According to r2SCAN+rVV10, the reaction N-H* + BF3 → N-BF2* + HF (first ligand exchange) on β-Si3N4(0001) with 6.0 NH2 and 6.0 NH per nm² (1.50 nm² cell) has a B-N distance at the transition state (a bond that the reaction forms) of 1.42 Å, a N-H distance at the transition state (a bond that the reaction breaks) of 2.32 Å, a B-F distance at the transition state (a bond that the reaction breaks) of 1.92 Å and a lower bound on the transition state's imaginary frequency of 244 cm-1.